DFT results

Formula, Space group, Case, Functional, Remark, Result
amorphous HfO₂ film surface with an areal OH density of 6.7/nm², -, "reaction O-H* + HfCp(NMe2)3 → O-Hf(C5H5)(NMe2)2* + HNMe2 (HfCp(NMe2)3 = (cyclopentadienyl)tris(dimethylamido)hafnium) at a full inhibitor layer of isopropanol (bound by iPrOH + OH* → C3H7O* + H2O; 5.0 per nm²), A = 1.19 nm², P = 10 Pa", transition-state theory on HSE06-D3(BJ)//r²SCAN+rVV10, "not checked against measurements; a surface atom is drawn up, over an unknown barrier; from a constrained structure, not a true saddle; one patch of a glass that a learned potential made; with estimated vibrations", log10 of the rate constant of the reaction from the adsorbed state in s⁻¹ (250 °C) -55.2
beta-Si₃N₄, -, "substitutional Cr impurity at the Si site, charge 0, spin 1, about Cs symmetry, nucleus: Cr with 4 N at 1.79 to 1.84 Å, part of the defect and with the most spin", r²SCAN on HSE06 geometries, not checked against measurements, quadrupole coupling eQVzz/h of ⁵³Cr 7.08 MHz
"OH-terminated a-SiO₂, 4.1 OH/nm²", -, "etch step (*O)3Si(OH) + HF(g) + H2O(g) → (*O)3SiF + H2O(g) + H2O(g) (HF replacing OH, with H2O as the proton's relay), Si site with initial Si–O bond lengths of 1.59, 1.61, 1.64 and 1.65 Å, cell area 1.45 nm²", rev-vdW-DF2//r²SCAN+rVV10, "r2SCAN+rVV10 missed its lab check on barriers; one patch of a glass that a learned potential made; one site of one small amorphous model; the surface is metastable, as it has a lower form", activation barrier (from the adsorbed state) 1.22 eV; transition-state energy (relative to the separated reactants) -0.10 eV; reverse barrier (from an intermediate) 0.89 eV
Si, "Fd3̄m, cubic", "sulfur at a substitutional silicon site at the extrinsic stacking fault on the (111) plane, net charge 0 e", r²SCAN (VASP), -, relaxation volume (far from the fault) -1.2 Å³
the gas-phase oxidative addition Rh(MeCp) + HI → RhH(MeCp)I, -, -, ωB97M-V//ωB97X-D3(BJ), this method missed its lab check on activation energies, "activation enthalpy at 298 K (from separated reactants, triplet path) -62.6 kJ/mol"
interfacial H at coincident Rh(111)/Ti(0001), -, "interfacial solute density of one atom per 1.00 nm², 16:13 surface cells in coincidence at 13.9°, titanium layer strained by 1.6% and 1.6%", PBEsol, "the same calculation in r2SCAN missed its lab check; an idealized interface, with no sites tried inside the Ti; the conductor would break within itself first", Rice-Wang change in the work of separation per solute atom (negative if embrittling) (solute on the Ti fracture surface) -0.38 eV
In_4 supported on the 0.25 ML (2×2) phase of hcp-bound O on Ru(0001), -, without surface reaction, PBEsol, the same calculation in r2SCAN+rVV10 missed its lab check, energy of the heaped or upright form less the flat-lying form 0.63 eV
Cu monomer on Mo(110) with a quarter of the first-layer atoms replaced by Pt, -, -, PBEsol, the same calculation in r2SCAN+rVV10 missed its lab check on metal adatoms; the added element's arrangement is assumed, adsorption energy from the free atom (negative if bound) -3.746 eV
gas-phase dissociative electron attachment e⁻ + HfCp2Br → HfCpBr⁻ + Cp, -, -, r²SCAN-D4//ωB97X-D3(BJ), not checked against measurements, thermochemical threshold energy at 0 K 3.79 eV
bixbyite In₂O₃, "Ia3̄, cubic", "substitutional Ga impurity at the In site, charge +1, spin 1/2, on the In site with 6 O at a mean 2.18 Å, about C1 symmetry, nucleus: In with 6 O at 2.12 to 2.23 Å, 2.23 Å from the atom with the most spin", DD-PBE0 on HSE06 geometries, -, quadrupole coupling eQVzz/h of ¹¹⁵In -116 MHz; net spin on the atom (in its Voronoi cell) -0.009 electrons
SiO₂/Si₀.₇₅Ge₀.₂₅(001) strained to Si, -, "Si dangling bond (backed by two Si and one Ge, a centre of the Pb family) near the interface, 0.9 Å into the Si0.75Ge0.25 from interface 1, total charge 0, reaction: Si• + HF → Si-F + H", HSE06, "one path at one site in one model; the released atom ends up bonded, not free; not checked against measurements", forward barrier 1.50 eV
monoclinic ZrO₂, "P2₁/c, monoclinic", "substitutional Ge impurity at the Zr site, total magnetic moment 1 μB for q = +1 and 0 μB for q = 0", HSE06, "such barriers missed their lab check, and real ones can be far lower", classical capture barrier from the configuration-coordinate curves (electron capture at charge +1) 2.30 eV